Formula; Space group; System; Method; Result
hcp Au; P6_3/mmc, hexagonal; uniaxial strain ε = +1% along [11-20]; HSE12s; "density of states N(E) averaged over approximately EF ± 0.2 eV 0.256 states/eV per atom; average Fermi velocity 14.63 10⁵ m/s"
W2VC2Si; Cm, monoclinic; -; HSEsol+SOC; density of states N(E) averaged over approximately EF ± 0.2 eV 0.420 states/eV per atom